compound  symmetry  case  functional  remark  result
rhombohedral Nb$_{2}$W$_{2}$O$_{11}$  #166  two-dimensional crystal, thickness 1 layer  r2SCAN+D3(BJ)  -  cleavage energy 0.58 J/m2
trigonal Ru$_{3}$Ir$_{2}$Co(10$\bar{1}$0)  #164  9.2-Å-thick slab  LDA  -  magnetic moment 0.25 μB/atom
orthorhombic CsAuS  #63  point defect P$_\text{S}$, 1 in every 8 substituted  HSE  -  calculated widest gap near the Fermi level 1.369 eV; calculated gap between filled and empty levels 1.369 eV; net spin moment of the cell 1 μB; largest spin moment on one atom 0.379 μB
tetragonal NbRu$_{3}$Co$_{2}$Al$_{4}$(110)  #99  6.4-Å-thick slab  HSE  -  work function 4.68 eV
cubic Ta$_{3}$Ni  #223  point defect Au$_\text{Ni}$, 1 in every 8 substituted  GGA-PBEsol  -  substitution energy 0.09 eV
Sc2Hf3Co2  P-1  -  HSE  -  density of states within about 0.4 eV of the Fermi level 0.800 states/eV per atom
VNiP  P-62m  neutral V-on-P antisite (9-fold site), 27-atom cell, from the pure elements  SevenNet-l3i5 (machine-learned potential)  -  formation energy 2.10 eV
monoclinic CrTi$_{2}$Te$_{4}$  #12  -  GGA-PBEsol  -  shortest distance between two atoms 2.678 Å
orthorhombic Zr$_{3}$Ir$_{2}$NiZnAl$_{2}$(010)  #38  12.2-Å-thick slab  HSE  doubtful: it includes the strain energy of another functional's geometry  surface energy 2.38 J/m2
tetragonal Zr$_{3}$TiRh$_{4}$(110)  #123  6.6-Å-thick slab  GGA-PBEsol  -  work function 3.98 eV
FeCo$_{4}$Ge  -  (100) slab, ca. 15 Å thick, in the ordered crystal's own setting, outermost Co sites occupied by Pt  GGA-PBEsol  -  density of states within about 0.2 eV of the Fermi level 1.007 states/eV per atom; spin polarisation near the Fermi level -47.02 %; largest spin moment on one atom 2.611 μB
Ni8Al  I4/mmm  (001) surface, 3.5 Å film  HISS  doubtful: the cells may be in different spin or electronic states, so their differences needn't come from the stated change  density of states within about 0.2 eV of the Fermi level 0.211 states/eV per atom; spin polarisation near the Fermi level -5.38 %; largest spin moment on one atom 0.961 μB
K2CdTiO4  I-4  V substituting for Ti, 1 in 4  r²SCAN  -  calculated widest gap near the Fermi level 3.207 eV; calculated gap between filled and empty levels 0.241 eV
trigonal Ru$_{3}$RhPt$_{2}$  #156  point defect V$_\text{Pt}^{0}$ (next to 9 Pt and 3 Ru), pure-element reservoirs, 54-atom supercell  r²SCAN  -  formation energy 0.92 eV
rhombohedral SrCa$_{8}$Bi$_{6}$(0001)  #148  14.5-Å-thick slab  HSE  -  ionization potential 3.57 eV
Ag$_{4}$Cu$_{5}$  -  (001) slab, ~12 Å slab cut parallel to {531} of the cubic parent structure, with Rh occupying the outermost Ag sites  HSE  -  work function 4.43 eV